Calculated properties

## CuAu-ordered GaAs₀.₅Sb₀.₅ (P4̄m2, tetragonal)
GGA-PBE results
elastic constant C44: 41.09 GPa

## rhombohedral Sb2Se3 (R-3m)
rev-vdW-DF2 results
elastic constant C44: 26.99 GPa

## CaMg2AsBi (P3m1)
PET-OMat-S+D3(BJ) (machine-learned potential) results
elastic constant C44: 33.69 GPa

## Nb₂Ru₃Co₃ (P4̄m2, tetragonal)
PET-OMat-S (machine-learned potential) results
elastic constant C44: 145.0 GPa
Poisson's ratio (Hill average): 0.306
longitudinal speed of sound in a polycrystal: 5.967 km/s
transverse speed of sound in a polycrystal: 3.153 km/s
elastic Debye temperature: 440.0 K

## cubic perovskite BaRuO3 (Pm-3m)
GGA-PBEsol results
elastic constant C44: 93.27 GPa
largest spin moment on one atom: 1.083 μB
Poisson's ratio (Hill average): 0.274
longitudinal speed of sound in a polycrystal: 6.260 km/s
transverse speed of sound in a polycrystal: 3.491 km/s
elastic Debye temperature: 495.9 K

## 4H-ZnS, started as P63mc (form 1)
SevenNet-l3i5+D3(BJ) (machine-learned potential) results
elastic constant C44: 25.07 GPa
energy relative to the wurtzite structure: -4.37 meV/atom

## ordered AlSe₀.₅S₀.₅ (P6̄m2, hexagonal)
MACE-MPA-0+D3(BJ) (machine-learned potential) results
elastic constant C44: 14.17 GPa

## ordered InAs₀.₅Sb₀.₅ (P4̄m2, tetragonal)
PET-OMAD-S (machine-learned potential) results
elastic constant C44: 28.37 GPa
Poisson's ratio (Hill average): 0.295
Vickers hardness (empirical estimate): 3.250 GPa
longitudinal speed of sound in a polycrystal: 3.619 km/s
transverse speed of sound in a polycrystal: 1.953 km/s
elastic Debye temperature: 205.8 K

## PtNi₂Fe₃ (P3m1, trigonal)
EAM (force field) results
elastic constant C44: 54.27 GPa

## Fe₆PtAu (P4/mmm, tetragonal)
EAM (force field) results
elastic constant C44: 77.17 GPa

## CaPb₂PSb (P3m1, trigonal)
GGA-PBEsol results
elastic constant C44: 12.58 GPa

## Ga₃P₂As (I4̄m2, tetragonal)
GFN1-xTB (tight binding) results
elastic constant C44: 44.42 GPa
Poisson's ratio (Hill average): 0.271
Vickers hardness (empirical estimate): 5.332 GPa
longitudinal speed of sound in a polycrystal: 5.189 km/s
transverse speed of sound in a polycrystal: 2.909 km/s
elastic Debye temperature: 339.2 K